- hydroxylated α-Al2O3(0001) (15.3 bridging OH/nm²), band of the antisymmetric Hf-O stretch of O bonded to two Al and Hf (mixed with the skeletal bend at Al bonded to six O; one mode per cell) at the reacting site before the step O-H* + (O)2HfCl2* → (O)3HfCl* + HCl (earlier: HfCl4 binds at O-H and loses Cl as HCl, then the grafted group loses Cl as HCl to another O-H), slab model with a cell area of 1.4 nm²: rev-vdW-DF2 (remark: such values missed their lab check in r2SCAN+rVV10; less sure, as it couples to atoms that were held) harmonic wavenumber 762 cm-1
- polar orthorhombic (Pca21) Hf0.75Zr0.25O2 with Ca on 3.12% of the cation sites and compensating vacancies on 1.56% of the O sites, stress-free, one quasi-random Hf23Zr8CaO63 cell, uniform polarization reversal with oxygen crossing the cation planes, through Pbcm: LDA (remark: the same calculation in r2SCAN+rVV10 missed its lab check; real films switch at far lower fields) intrinsic coercive field from the path's steepest slope (forward) 18.2 MV/cm, intrinsic coercive field from the path's steepest slope (backward) 18.5 MV/cm
- the reaction SiHCl3* → SiHCl2* + Cl* on Si-terminated MnP-type RhSi(011) (axes b < a < c) precovered with 10.1 F per nm², 1.58 nm² cell: harmonic transition-state theory on r2SCAN+rVV10//rev-vdW-DF2 (remark: the same calculation in rev-vdW-DF2 missed its lab check on clean surfaces' barriers; the surface itself rearranges; the layer rearranges into a lower form than its reference; the layer has a lower arrangement that the search missed; counts from the reactant's rearranged layer; the top may be too high, as its layer is in a higher form than the reactant's; may include a further rebuilding of the surface) log10 of the forward rate constant in s⁻¹ (200 °C) -9.3, log10 of the forward rate constant in s⁻¹ (300 °C) -5.6, log10 of the forward rate constant in s⁻¹ (400 °C) -3.0
- amorphous indium-gallium oxide (1:2 In:Ga), Ga atom (bonded to 4 O at 1.76 to 1.92 Å), pristine, quenched model 7: r2SCAN with semicore states (remark: such values missed their lab check; a learned potential made the glass; the sign means little, as η is near 1) quadrupole coupling C_Q of ⁷¹Ga -20.9 MHz